formula; case; functional; remark; dopant or impurity segregation energy, bulk Mo substitutional site as zero (negative if trapped) [eV]
Sn at the Σ19 symmetric tilt grain boundary of bcc Mo with boundary plane (116) and tilt axis [1-10]; solute replacing Mo at 1.1 Å from the GB plane, coverage of 1 atom per 0.61 nm²; r²SCAN; this method missed its lab check; -0.56
Cu at the coincidence interface of Mo(110) with N-terminated TiN(111); substituting on the most compressed Mo site, one solute atom per 0.98 nm², matched at 14:13 surface cells, rotated by 0.8°, TiN strained by 0.2% and -2.7%; r²SCAN; "not checked against measurements; an idealized interface, with no sites tried inside the TiN"; 0.39